Calculated properties

compound & symmetry & method & mean distance from Zn to its 4 nearest neighbours [Å] & mean distance from Cd to its 4 nearest neighbours [Å] \\
\hline
Mg$_2$ZnCd$_2$O$_5$ & Cm, #8 & r2SCAN & 1.992 & 2.202 \\